Simulation summary

- bare Ta(110), surface Ta atom (bonded to 10 Ta, and to C and O of the adsorbate; 0.1 Å above the adsorbate-free surface's top heavy atom; one of 3 alike) beside reacted CO2 (split into CO (on Ta) and O (on Ta)), coverage 0.81 per nm²: PBEsol ΔSCF on r²SCAN+rVV10 geometries (remark: other products may be lower) BE(Ta 4f7/2) relative to the Fermi edge with single-line experimental calibration 22.21 eV, Ta 4f7/2 CLS relative to the substrate component 0.64 eV
- distorted, bare (100) slab of cubic TaN, surface Ta atom (bonded to 5 N, and to C of the adsorbate; 0.5 Å below the adsorbate-free surface's top heavy atom) beside reacted CH3F (split into CH3 (on Ta) and F (on Ta)), θ = 0.65 nm⁻²: RPBE ΔSCF on r²SCAN+rVV10 geometries (remark: its lab check passed, but had no case like this; the thin slab distorts; the surface is metastable, as it has a lower form; the slab is probably too thin, so it may be 0.4 eV off; its calibration, in a metal, may not carry over; other products may be lower) BE(Ta 4f7/2) relative to the Fermi edge with single-line experimental calibration 23.61 eV